Simulation summary

Crystal & System & Functional & Remark & Result \\
\hline
gas-phase oxidative addition MoCp2 + H2O → MoHCp2(OH) & - & r2SCAN-D4//ωB97X-D3(BJ) & the same calculation in ωB97M-V missed its lab check on activation energies & transition-state enthalpy relative to the separated reactants at 298 K for the triplet pathway 111.7 kJ/mol \\
gas-phase reaction NH3 + cyclo[OSiH2OSiH2] → NH2SiH2OSiH2OH & second reactant: a molecular model of a siloxane ring of two Si; surface modeled: silica & r2SCAN-D4//ωB97X-D3(BJ) & not checked against measurements & activation enthalpy at 298 K relative to the separated reactants on the singlet surface 29.5 kJ/mol \\
gas-phase reaction AlH(CH3)2 → Al(CH2)(CH3) + H2 & - & ωB97M(2)//PBE0-D3(BJ) & the same calculation in ωB97M-V missed its lab check on main-group barriers & enthalpy of activation at 298 K for a single step 295.9 kJ/mol \\
gas-phase reaction SiBr4 + NH3 → SiBr3(NH2) + HBr & - & r2SCAN-D4//PBE0-D3(BJ) & not checked against measurements; the barrier from the reactants' complex may be much higher & ΔH‡ (298 K), one step, relative to separated reactants 51.4 kJ/mol \\
the gas-phase reaction GeMe3(NHiPr) → GeMe3(NH2) + propene & - & PBE0-D3(BJ) & not checked against measurements & ΔH‡ (298 K), one step 260.1 kJ/mol; ΔS‡ (298 K, 1 bar), one step -3 J/(mol K) \\
gas-phase reaction SiH2I2 → SiHI + HI & - & PBE0-D3(BJ) & the same calculation in ωB97M-V missed its lab check on main-group barriers; the saddle lies below the separated products & enthalpy of activation at 298 K for a single step 242.9 kJ/mol; entropy of activation at 298 K and 1 bar for a single step 35 J/(mol K) \\
gas-phase reaction InEt3 + HF → InEt2F + C2H6 & - & ωB97M-V//PBE0-D3(BJ) & not checked against measurements; the reactants first form a complex; the barrier from the reactants' complex may be much higher & ΔH‡ (298 K), one step, relative to separated reactants -5.3 kJ/mol; activation Gibbs energy ΔG‡ at 298 K and 1 bar for a single step, with separated reactants as the zero of energy 39 kJ/mol; activation Gibbs energy ΔG‡ at 500 K and 1 bar for a single step, with separated reactants as the zero of energy 69 kJ/mol; activation Gibbs energy ΔG‡ at 700 K and 1 bar for a single step, with separated reactants as the zero of energy 99 kJ/mol \\
gas-phase ligand-exchange reaction CrO$_2$Cl$_2$ + Si$_2$H$_6$ → CrH(O)$_2$Cl + SiH$_3$SiH$_2$Cl & - & ωB97M-V//ωB97X-D3(BJ) & not checked against measurements & activation enthalpy at 298 K relative to the separated reactants on the singlet surface 97.7 kJ/mol \\
the gas-phase reaction MoCl5 + Si(OH)2(OSiH3)2 → Mo(OSi(OH)(OSiH3)2)Cl4 + HCl & second reactant: a molecular model of a geminal silanol; surface modeled: silica & ωB97M-V//ωB97X-D3(BJ) & not checked against measurements & activation enthalpy at 298 K relative to the separated reactants on the doublet surface -6.2 kJ/mol \\
the gas-phase reaction C6H5NH2 + SiH(NH2)3 → H2 + Si(NH2)3(NHC6H5) & second reactant: a molecular model of a hydride on nitride; surface modeled: silicon nitride & PW6B95-D3(BJ)//ωB97X-D3(BJ) & not checked against measurements & activation enthalpy at 298 K relative to the separated reactants on the singlet surface 137.9 kJ/mol \\
gas-phase protolysis Si(CH3)3(N(CH3)2) + N2H4 → Si(CH3)2(N(CH3)2)(NHNH2) + CH4 & - & PBE0-D3(BJ)//ωB97X-D3(BJ) & the same calculation in ωB97M-V missed its lab check on activation energies & activation enthalpy at 298 K relative to the separated reactants on the singlet surface 179.6 kJ/mol \\
gas-phase reaction HfMe4 + H2O → HfMe3(OH) + CH4 & - & PBE0-D3(BJ) & not checked against measurements; a structure keeps a stray imaginary mode; the reactants first form a complex; the barrier from the reactants' complex may be much higher & ΔH‡ (298 K), one step, relative to separated reactants -12.7 kJ/mol; ΔS$_{act}$ at 298 K, 1 bar (one step, reactants at infinite separation) -147 J/(mol K) \\
the gas-phase reaction InH2(NEt2) → InH + HNEt2 & - & ωB97M-V//PBE0-D3(BJ) & not checked against measurements & ΔH‡ (298 K), one step 201.9 kJ/mol; Gibbs free energy of activation at 298 K and 1 bar (one step) 202 kJ/mol; Gibbs free energy of activation at 500 K and 1 bar (one step) 203 kJ/mol; Gibbs free energy of activation at 700 K and 1 bar (one step) 204 kJ/mol \\
the gas-phase protolysis CoCp2 + N2H4 → Co(NH2NH)Cp + CpH & - & PW6B95-D3(BJ)//ωB97X-D3(BJ) & the same calculation in ωB97M-V missed its lab check on activation energies & activation enthalpy at 298 K relative to the separated reactants on the doublet surface 127.1 kJ/mol \\
gas-phase reaction MoOCl4 + C6H5OH → MoO(OC6H5)Cl3 + HCl & second reactant: a molecular model of a phenolic hydroxyl; surface modeled: an oxidised carbon mask, or a resist & PW6B95-D3(BJ)//ωB97X-D3(BJ) & not checked against measurements & activation enthalpy at 298 K relative to the separated reactants on the singlet surface 12.2 kJ/mol \\
gas-phase reaction Ti(OiPr)4 + H2O → Ti(OH)(OiPr)3 + iPrOH & - & PBE0-D3(BJ) & not checked against measurements; the saddle lies below the separated products; the barrier from the reactants' complex may be much higher & ΔH‡ (298 K), one step, relative to separated reactants 13.1 kJ/mol; ΔS$_{act}$ at 298 K, 1 bar (one step, reactants at infinite separation) -155 J/(mol K) \\